Calculated properties

amorphous HfO2 surface with an OH density of 6.7 nm⁻², reaction HfCl4 → HfCl3* + Cl* at a full inhibitor layer of butanoic acid (bound by nPrCOOH + OH* → C4H7O2* + H2O; 5.0 per nm²), surface cell area 1.19 nm², p = 10 Pa | transition-state theory on rev-vdW-DF2//r2SCAN+rVV10 (remark: not checked against measurements; from a constrained structure, not a true saddle; in the adsorbed product the ligand only bridges to the surface; one patch of a glass that a learned potential made; other bonds change too; the inhibitors move aside, over an unknown barrier; the product can fall back, so it assumes a further step that takes 1 s; the top may be a constrained point on the way into the layer; the top of the way in, as none of the reaction's own was located; with estimated vibrations) | common logarithm of the net per-site reaction rate in s⁻¹ at 150 °C, competition from other reactions ignored: -16.0 | common logarithm of the net per-site reaction rate in s⁻¹ at 250 °C, competition from other reactions ignored: -13.2 | common logarithm of the net per-site reaction rate in s⁻¹ at 350 °C, competition from other reactions ignored: -12.2
bare TiN(100) surface, reaction [C5H9O2]* + Mo(CO)6 → [C5H9O2]Mo(CO)5* + CO at a full inhibitor layer of pivalic acid (bound by tBuCOOH → C5H9O2* + ½ H2; 3.9 per nm²), surface cell area 1.78 nm², p = 10 Pa | transition-state theory on r2SCAN+rVV10 (remark: not checked against measurements; from a constrained structure, not a true saddle; its electronic state is in doubt; the reference layer relaxed to a lower form; with estimated vibrations) | Arrhenius parameter Ea for the rate constant from the adsorbed state at 250 °C: 5.37 eV | lg(A/s⁻¹) for the forward reaction of the adsorbed reactant, T = 250 °C: 10.6 | log10[k(250 °C)/s⁻¹] for the adsorbed precursor state reacting: -41.1